- (100) PbCaH4 surface (Pmn2_1), slab thickness = 9.0 Å: PBEsol ionization potential 3.17 eV
- Ge2SbScSe5 (P3m1), 2D slab, layer count 1: r²SCAN+rVV10 (remark: doubtful) ionization potential 5.00 eV
- (001) NaH surface (Fm-3m), slab thickness = 12.0 Å: PBE ionization potential 4.20 eV
- Sc3AlN4 (P21/m), (010) surface, 4.6 Å film: SCAN ionization potential 3.65 eV